1. amorphous In52Al25Zr13W10 oxide: r2SCAN meta-GGA (remark: a learned potential made the glass) static k value 14.5
2. amorphous 93HfO₂–7SrO (mol%): r²SCAN with HSE06's shift (remark: a learned potential made the glass) theoretical optical gap E_opt from Tauc extrapolation 5.40 eV, index of refraction (n) for 633 nm light 2.080
3. amorphous Si₀.₄₅Hf₀.₃Al₀.₂₅O₁.₁₈₄N₀.₄₆₁: r²SCAN+rVV10 (remark: a learned potential made the glass) density 5.057 g/cm3, E-modulus 132 GPa, average coordination number of the cations 4.69, mean bond distance 1.886 Å, ΔE_form -2.65 eV/atom
4. amorphous Si₀.₇₇Y₀.₂₃O₀.₅₉₇N₀.₈₅₉: r²SCAN+rVV10 (remark: a learned potential made the glass) density 3.484 g/cm3, E-modulus 147 GPa, average coordination number of the cations 4.56, mean bond distance 1.931 Å, ΔE_form -2.01 eV/atom
5. amorphous Si₀.₄₂Al₀.₂₃Ba₀.₂₃Sr₀.₁₂O₀.₇₀₅N₀.₅₅₄: r²SCAN+rVV10 (remark: a learned potential made the glass) density 3.940 g/cm3, E-modulus 87.8 GPa, average coordination number of the cations 5.08, mean bond distance 2.258 Å, ΔE_form -2.30 eV/atom
6. amorphous Ge₂₈S₄₃Te₂₂Se₇: r²SCAN with HSE06's shift (remark: a learned potential made the glass) index of refraction (n) for 1550 nm light 2.543
7. amorphous 64.8HfO₂–13.6Al₂O₃–21.6MgO (mol%): r²SCAN+rVV10 (remark: a learned potential made the glass) density 7.274 g/cm3, E-modulus 159 GPa, average coordination number of the cations 5.68, mean bond distance 2.034 Å, ΔE_form -3.50 eV/atom
8. amorphous Hf₀.₅₁La₀.₂₉Sc₀.₂O₁.₂₉₈N₀.₃₀₅: r²SCAN with HSE06's shift (remark: a learned potential made the glass) theoretical optical gap E_opt from Tauc extrapolation 3.85 eV, index of refraction (n) for 633 nm light 2.211
9. amorphous Si66B34 oxide: r2SCAN meta-GGA (remark: a learned potential made the glass) static k value 3.50
10. amorphous 64.4ZnO–22.6MgO–7.9Ga₂O₃–5.1Al₂O₃ (mol%): r2SCAN meta-GGA (remark: a learned potential made the glass) static k value 10.9
11. amorphous Si₀.₅₃Mg₀.₃₉B₀.₀₈O₁.₀₁N₀.₃₇₃: r²SCAN with HSE06's shift (remark: a learned potential made the glass) theoretical optical gap E_opt from Tauc extrapolation 5.41 eV, index of refraction (n) for 633 nm light 1.689
12. amorphous Si₀.₉B₀.₁O₀.₄₆₆N₀.₉₉: r²SCAN with HSE06's shift (remark: a learned potential made the glass) theoretical optical gap E_opt from Tauc extrapolation 4.78 eV, index of refraction (n) for 633 nm light 1.867
13. amorphous Fe54Co34Zr12: r2SCAN meta-GGA (remark: a learned potential made the glass) density 7.879 g/cm3, average coordination number Z 12.7, mean bond distance 2.638 Å, ΔE_form 0.0224 eV/atom
14. amorphous Ga₂₀In₂₀Te₆₀: r²SCAN with HSE06's shift (remark: a learned potential made the glass) index of refraction (n) for 1550 nm light 3.767
15. amorphous Zr58La25Nb17 oxide: r2SCAN meta-GGA (remark: a learned potential made the glass) static k value 25.7
16. amorphous Sn79Si21 oxide: r²SCAN with HSE06's shift (remark: a learned potential made the glass) theoretical optical gap E_opt from Tauc extrapolation 2.66 eV, index of refraction (n) for 633 nm light 1.955